Simulation summary

Task: estimate the DFT (r2SCAN) result for Mg and Ti co-doped wurtzite GaN (12.5% and 12.5% of cation sites, respectively) (σ = 0, single SQS configuration, Ga36Mg6Ti6N48) (remark: the same calculation in HSE06 missed its lab check).
Answer: calculated energy gap (counting any defect levels) 1.82 eV

Task: estimate the hybrid DFT (HSE06) result for wurtzite AlN with Ca on 4.17% of the cation sites and Zr on 4.17% of the cation sites (stress-free, one quasi-random Al44Ca2Zr2N48 cell) (remark: this method missed its lab check).
Answer: calculated energy gap (counting any defect levels) 4.74 eV